Simulation summary

RhIr3Al4 (I4/mmm)
functional: r2SCAN
optical absorption per unit volume of a small spherical particle in water between 400 and 700 nm: 16 μm²/μm³
optical absorption per unit volume of a small spherical particle in water between 700 and 1350 nm: 6.4 μm²/μm³

NaTl3Cu4Te2O12 (C2/m)
functional: r2SCAN
B/G: 2.40
longitudinal wave speed c_L: 3.82 km/s
sound velocity v_T (shear mode): 1.98 km/s
Debye-averaged speed of sound: 2.21 km/s
T_Debye: 273 K
minimum lattice thermal conductivity κ_min: 0.74 W/(m·K)

HfNb3Mn4 (P4/mmm)
functional: r2SCAN
real part of the dielectric function at 633 nm: 18
imaginary relative permittivity (2nk) at 633 nm: 39

Hf4AuC2S (P-6m2)
functional: r2SCAN
net spin moment μ_S from a spin-orbit calculation: 0.30 μB per formula unit

PbS2 (lead disulfide) (I4/mcm)
functional: r2SCAN
B/G: 2.34
longitudinal wave speed c_L: 3.79 km/s
sound velocity v_T (shear mode): 1.97 km/s
Debye-averaged speed of sound: 2.21 km/s
T_Debye: 229 K
minimum lattice thermal conductivity κ_min: 0.52 W/(m·K)

FeRu2O6 (P42/mnm)
functional: r2SCAN+U
R(450 nm): 34 %
R(550 nm): 37 %
R(633 nm): 36 %
R(650 nm): 36 %

YAl7N8 (Cm)
functional: r2SCAN
average QTAIM atomic volume of Y: 12.8 Å^3
average QTAIM atomic volume of Al: 4.0 Å^3
average QTAIM atomic volume of N: 17.5 Å^3

NiAs-type titanium monoantimonide (P63/mmc)
functional: r2SCAN
N(E_F) including spin-orbit coupling: 0.77 per eV per atom

Ti4AlBi2 (I4/mcm)
functional: r2SCAN
elastic stiffness C11: 140 GPa
elastic stiffness C12: 47.9 GPa
elastic stiffness C13: 52.4 GPa
elastic stiffness C33: 170 GPa
elastic stiffness C44: 54.8 GPa
elastic stiffness C66: 48.3 GPa

PdSiSe (Pca21)
functional: r2SCAN
elastic stiffness C44: 46.0 GPa
elastic stiffness C55: 54.1 GPa
elastic stiffness C66: 49.1 GPa

KMoSbO5 (P21/c)
functional: r2SCAN
elastic stiffness C11: 67.7 GPa
elastic stiffness C12: 27.3 GPa
elastic stiffness C13: 18.8 GPa
elastic stiffness C22: 34.8 GPa
elastic stiffness C23: 14.2 GPa
elastic stiffness C33: 43.6 GPa

TiS3 (titanium trisulphide) (P21/m)
functional: r2SCAN+rVV10
Ti 3d orbital occupancy per atom: 2.7
Ti 3d-band center vs. VBM (occupied states): -2.69 eV
S 3p orbital occupancy per atom: 4.4
S 3p-band center vs. VBM (occupied states): -3.44 eV

La4SiTe2S (P2/m)
functional: r2SCAN+rVV10
orbital-resolved DOS at E_F for La 5d (eV⁻¹ per La atom): 0.63
orbital-resolved DOS at E_F for La 4f (eV⁻¹ per La atom): 0.093
orbital-resolved DOS at E_F for Si 3p (eV⁻¹ per Si atom): 0.13
orbital-resolved DOS at E_F for Te 5s (eV⁻¹ per Te atom): 0.002
orbital-resolved DOS at E_F for Te 5p (eV⁻¹ per Te atom): 0.074
orbital-resolved DOS at E_F for S 3p (eV⁻¹ per S atom): 0.035

BaAg9Zn3 (C2/m)
functional: r2SCAN
avg. Bader charge (Ba): 1.28 e
avg. Bader charge (Ag): -0.20 e
avg. Bader charge (Zn): 0.17 e

Mg14AlSi (Amm2)
functional: r2SCAN
(ρλ)_max (worst transport axis): 17.2 ×10⁻¹⁶ Ω m²

ordered Ga0.75Al0.25Sb (P-43m)
functional: r2SCAN
r2SCAN band gap without spin-orbit coupling: 0.75 eV

C11H12N2OS (P-1)
functional: r2SCAN+rVV10
average QTAIM atomic volume of C: 9.0 Å^3
average QTAIM atomic volume of H: 6.3 Å^3
average QTAIM atomic volume of O: 16.8 Å^3
average QTAIM atomic volume of N: 14.2 Å^3
average QTAIM atomic volume of S: 22.5 Å^3

Ca2GaVO6 (P21/c)
functional: HSE06
computed minimum direct band gap: 3.38 eV
computed band gap in the presence of spin-orbit coupling: 3.30 eV

Eu2Co2O2SeS (P3m1)
functional: r2SCAN
Co–O nearest-neighbor distance: 1.87 Å
Eu–O nearest-neighbor distance: 2.34 Å
Co–S nearest-neighbor distance: 2.36 Å
Co–Se nearest-neighbor distance: 2.42 Å

YThOsGa (Amm2)
functional: r2SCAN
optical absorption per unit volume of a small spherical particle in water between 400 and 700 nm: 13 μm²/μm³
optical absorption per unit volume of a small spherical particle in water between 700 and 1350 nm: 4.2 μm²/μm³

Hf2RhPd5 (Pbam)
functional: r2SCAN
average interband ε₂ between 800 and 2500 nm: 7.5

FeNiB2 (Amm2)
functional: r2SCAN
avg. Bader charge (Fe): 0.56 e
avg. Bader charge (Ni): 0.20 e
avg. Bader charge (B): -0.38 e

RhIr2Al3 (P4/mmm)
functional: r2SCAN
optical absorption per unit volume of a small spherical particle in water between 400 and 700 nm: 16 μm²/μm³
optical absorption per unit volume of a small spherical particle in water between 700 and 1350 nm: 6.6 μm²/μm³

Hf2AsSe2 (R-3m)
functional: r2SCAN+rVV10
real part of the dielectric function at 633 nm: -0.41
imaginary relative permittivity (2nk) at 633 nm: 6.8

Ti5Mn3 (P4/mmm)
functional: r2SCAN
net spin moment: 0.19 μB/atom

CsMn2V2O7Cl (Pma2)
functional: r2SCAN+U shifted to the HSE06 gap
refractive index in the long-wavelength limit: 1.96
high-frequency dielectric constant: 3.83
589 nm refractive index: 2.03
birefringence in the long-wavelength limit: 0.072
589 nm birefringence: 0.070
Abbe coefficient: 15

Y2CoCdC (P4/mmm)
functional: r2SCAN
R(450 nm): 48 %
R(550 nm): 49 %
R(633 nm): 46 %
R(650 nm): 46 %

BaAu5 (R32)
functional: r2SCAN
optical absorption per unit volume of a small spherical particle in water between 400 and 700 nm: 27 μm²/μm³
optical absorption per unit volume of a small spherical particle in water between 700 and 1350 nm: 4.6 μm²/μm³

Ba6Lu2W3O18 (R-3m)
functional: r2SCAN
avg. Bader charge (Ba): 1.61 e
avg. Bader charge (Lu): 2.18 e
avg. Bader charge (W): 3.11 e
avg. Bader charge (O): -1.30 e

Mo2Ni5Pt5 (C2/m)
functional: r2SCAN
avg. Bader charge (Mo): 1.12 e
avg. Bader charge (Ni): 0.14 e
avg. Bader charge (Pt): -0.59 e

Zr2Rh2Al (Immm)
functional: r2SCAN
electric field gradient V_zz at Zr: -1.44 ×10²¹ V/m²
EFG asymmetry parameter η at the Zr site: 0.36
Zr quadrupolar coupling magnitude: 6.11 MHz
frequency of the uppermost Zr NQR line: 1.79 MHz
electric field gradient V_zz at Rh: 11.5 ×10²¹ V/m²
EFG asymmetry parameter η at the Rh site: 0.57

Mg2AuZn (P21/m)
functional: r2SCAN
ΔH_f: -0.38 eV per atom